Calculated properties

Calculations on the reaction RhH(PF3)4(g) + 2 SiH3Cl(g) → RhSi(s) + 4 PF3(g) + SiCl2(g) + 7/2 H2(g) with optB88-vdW//rev-vdW-DF2 (remark: this method missed its lab check, putting depositions too far uphill) yield a ΔE$_{elec}$ of reaction of 1.54 eV, a free energy change of the reaction at 200 °C, 1 bar of each gas of -2.49 eV, a free energy change of the reaction at 300 °C, 1 bar of each gas of -3.24 eV and a free energy change of the reaction at 400 °C, 1 bar of each gas of -3.99 eV.

Calculations on the gas-phase dissociative ionization e⁻ + AlCl(NEt2) → Al(NEt2) + Cl⁺ + 2 e⁻ with PBE0-D3(BJ)//ωB97X-D3(BJ) (remark: not checked against measurements) yield a 0 K thermochemical limit for the reaction of 16.41 eV.

With r2SCAN+rVV10, we obtain for acetylacetone (enol) adsorbed on bare CoSi2(111), ending in a Si-Co-Si trilayer (coverage 0.91 per nm², intact) a net Bader charge of the adsorbate of -1.04 e and an adsorbate-induced work-function shift, Δφ of -1.11 eV.

With HISS, we obtain for substitutional Rh on the Ga site (Rh$_{Ga}$) in hexagonal GaN (net spin 0 μB at charge +2 and 1 μB at charge +1) a mass-weighted lattice relaxation ΔQ between the +2 and +1 charge states of 1.39 amu^½ Å and a maximum atomic displacement between charge states +2 and +1 of 0.16 Å.

With harmonic transition-state theory on rev-vdW-DF2, we obtain for the reaction Cu(acac)2* → Cu(CH3C(O)CHC(CH2)O)(acac)* + H* on Al-terminated θ-CuAl2(001) (acac: acetylacetonate) (remark: this method missed its lab check on barriers; it probably has a faster way to split) a reactive sticking coefficient at 300 °C (log10) of 0.0.

With r2SCAN+rVV10, we obtain for the reaction Si-O + H2 → Si-H + H-O of one molecule with one Si-O bond in amorphous SiO2 (at one 1.62 Å bond picked as typical, with the attacked Si bonded to 4 O, and the leaving O to 2 Si at an angle of 139° to the bond) (remark: this method missed its lab check on reaction energies; a learned potential made the glass) a ΔE$_{rxn}$ (vs. free molecule + empty glass, negative = favourable) of 1.53 eV.

Calculations on substitutional Bi on the Hf site (Bi$_{Hf}$) in baddeleyite-type HfO$_2$ (net spin 1 μB at charge 0 and 0 μB at charge -1) with HISS (remark: one charge is never the lowest (negative U); the host also self-traps holes; such barriers missed their lab check, and real ones can be far lower) yield a classical h⁺ capture barrier (CCD curve crossing, q$_{initial}$ = -1) of 0.65 eV and an E$_b$ (Marcus), hole capture, q = -1 of 0.46 eV.

Calculations on a vacant Lu site (Va$_{Lu}$) in LuSi [#63] with RPBE + dilute-defect thermodynamics (remark: the same calculation in r2SCAN missed its lab check on diffusion in compounds) yield an effective defect formation energy E$_f$,eff from the local Arrhenius slope of concentration at 300 °C, stoichiometric compound of 1.85 eV, an E$_f$^eff (300 °C, 0.2 at.% excess Lu) of 3.70 eV and an E$_f$^eff (300 °C, 0.2 at.% excess Si) of 0.62 eV.

Calculations on an O atom (neighbours In at 2.06 Å (which has 5 O), In at 2.13 Å (6 O), In at 2.15 Å (5 O); 2.97 Å from the defect) at an O vacancy (charge +2; the missing O was bonded to 1 In and 2 Ga; nearest metals In at 2.1 Å, Ga at 2.6 Å, Ga at 2.7 Å, Zn at 3.2 Å and In at 3.3 Å) in amorphous oxide with a metal composition of In:Ga:Zn = 2:1:1 with LAK ΔSCF on r2SCAN geometries (remark: not checked against measurements; a learned potential made the glass; without the cell's charged background, about 0.2 eV higher per unit of positive charge) yield an O 1s chemical shift in binding energy, referenced to the average of all O sites in the defect-free film of -1.01 eV.

With r2SCAN+rVV10, we obtain for the reaction Al(C2H5)3* → Al vacancy + Al(C2H5)3(g) at a top Al atom (originally bonded to 2 O and 2 F) on amorphous Al2O3 with 7.2 F per nm² (1.11 nm² cell) (remark: not checked against measurements; a state may be metastable; one patch of a glass that a learned potential made; the surface is metastable, as it has a lower form) an energy cost of releasing the etch product from the surface into the gas phase of 1.56 eV.

Calculations on an ordered monolayer of the amine C8H19N (R-NH2 → RNH2*, R = octyl) on clean Cu(111) single-crystal surface with rev-vdW-DF2 (remark: this kind of calculation missed its lab check; at one density or more, not every molecule is bonded to the surface) yield a grafting density σ with minimum energy per molecule (σ = 3.64, 4.55 or 5.21) of 3.64 molecules/nm².

With LC-ωPBE-D3(BJ)/SMD//B3LYP-D4, we obtain for Si–Si bond cleavage by water in the Si cluster model Si(SiH$_3$)$_2$(OH)-SiH$_3$ in the aqueous phase (2 further explicit waters, in pure water, direct path with no adduct) (remark: this method missed its lab check; the change with temperature is unreliable) a decadic logarithm of the Eyring–Polanyi rate per bond in s⁻¹ at 80 °C in neat water of -8.6 and a decadic logarithm of the Eyring–Polanyi rate per bond in s⁻¹ at 160 °C in neat water of -6.3.